Computed values

Compound & System & Functional & Remark & Quadrupole coupling C_Q of ¹⁷O [MHz] \\
\hline
amorphous InGaZnO4 of low density (4.75 g/cm³) & O atom (bonded to 1 Ga and 2 Zn; 3.00 Å from the defect) at interstitial H (charge -1; as H on metal; nearest metals Ga at 1.6 Å, In at 2.3 Å, Zn at 2.7 Å, Ga at 3.0 Å and Ga at 3.0 Å) & LAK on r2SCAN geometries & such values missed their lab check; a learned potential made the glass; usually not the lowest form at this charge; includes a lasting rearrangement of the glass & 4.32 \\